Calculated properties

SiO₂/GaN system (polar GaN orientations), Ga atom (bonded to 3 N at 1.87 to 1.89 Å; 3.2 Å from the defect's centre; 1.1 Å into the GaN from the interface at the Ga face (0001) of GaN) at an O vacancy with added H (charge +1; 0.9 Å into the amorphous SiO2 from the interface at the Ga face (0001) of GaN) in a stack by PBEsol ΔSCF on HSE06 geometries (remark: atoms' shifts narrowly missed their lab check; one small model of the interface) → core-level Ga 2p binding-energy shift (relative to the same atom without the defect) 0.68 eV, initial-state part of the Ga 2p shift (relative to the same atom without the defect) 0.85 eV, final-state (screening) part of the Ga 2p shift (relative to the same atom without the defect) -0.17 eV
amorphous In-Ga-O with In:Ga = 1:5, Ga atom (with a share of the trapped electrons; neighbours O at 1.84, 1.88 and 1.91 Å; nearest metal In at 2.62 Å; 2.62 Å from the defect) at an O vacancy holding one H (charge -1; as H on metal; the missing O was bonded to 3 Ga; nearest metals Ga at 1.8 Å, Ga at 1.8 Å, Ga at 2.6 Å, Ga at 3.4 Å and Ga at 3.5 Å) by r2SCAN ΔSCF (remark: not checked against measurements; a learned potential made the glass; metals trap two of the electrons, and in HSE06 such forms are almost never as stable as charge +1; includes a lasting rearrangement of the glass; without the cell's charged background, about 0.2 eV higher per unit of positive charge) → core-level Ga 2p binding-energy shift (relative to its element's mean in the defect-free film) -0.26 eV
amorphous Ga-Zn-O with Ga:Zn = 5:1, Ga atom (with a share of the trapped electrons; neighbours O at 1.90, 1.93 and 1.94 Å; nearest metal Ga at 2.63 Å; 1.68 Å from the defect) at an O vacancy (charge 0; the missing O was bonded to 3 Ga; nearest metals Ga at 1.6 Å, Ga at 1.7 Å, Ga at 2.3 Å, Ga at 3.2 Å and Ga at 3.3 Å) by r2SCAN ΔSCF (remark: not checked against measurements; a learned potential made the glass; includes a lasting rearrangement of the glass) → core-level Ga 2p binding-energy shift (relative to its element's mean in the defect-free film) -0.30 eV